DFT results

crystal  space group  case  method  calculated band gap E_g [eV]
Ba₆Cd₂In₃Na  Immm, #71  +2% biaxial strain in (010), no Poisson relaxation  HISS+SOC  0.00
Zr2AgAl2  P4/mbm  -  DFT-HSE06  0.00